According to transition-state theory on ωB97M-V//r²SCAN+rVV10, the reaction [C8H18O3P]* + Ru(tmm)(CO)3 → [C8H18O3P]Ru(tmm)(CO)2* + CO (Ru(tmm)(CO)3 = tricarbonyl(trimethylenemethane)ruthenium) at a full inhibitor layer of octylphosphonic acid (bound by OctPO3H2 + NH2* → PC8H18O3* + NH3; 4.3 per nm²), less one molecule per cell, on a-Si3N4 surface bearing 4.3 NH2 groups and 4.3 NH groups per nm² (1.16 nm² periodic slab, gas held at 10 Pa) (remark: not checked against measurements; a lower path may exist; a structure isn't fully relaxed; energies may be too low, as the slab itself rearranged; from a constrained structure, not a true saddle; its edge-sharing tetrahedra may be unusually reactive; one patch of a glass that a learned potential made; the reference layer relaxed to a lower form; the slab has a lower form; with estimated vibrations) has a Arrhenius activation energy of the reaction from the adsorbed state (250 °C) of 4.92 eV, a log10 of the rate constant of the reaction from the adsorbed state in s⁻¹ (250 °C) of -33.9 and a log10 of the reaction probability per collision (250 °C) of -45.0.